First-principles data

revPBE gives a neutral missing W atom (V_W) (site 2 of 3) in S₈TaW₃ (Pmm2, #25) (vs. pure elements, 24 atoms/cell) (remark: doubtful: it includes the strain energy of another functional's geometry) a formation energy of 5.99 eV.
In experiments on CeIr3 (R-3m), the band gap is 0 eV (a metal, no gap). DFT-LDA gives CeIr₃ (R3̄m, #166) a theoretical energy gap of 0.00 eV.